tetragonal Li2RbPS4 (I-42m)
functional: PET-OMat-S (machine-learned potential)
G_Hill: 14.18 GPa
modulus of elasticity (Hill average): 36.37 GPa
single-crystal elastic constant C11: 50.43 GPa
single-crystal elastic constant C12: 27.99 GPa
single-crystal elastic constant C13: 16.69 GPa
single-crystal elastic constant C33: 35.24 GPa

HfSSe (P3m1), at 6 GPa
functional: vdW-DF2
calculated direct band gap: 0.993 eV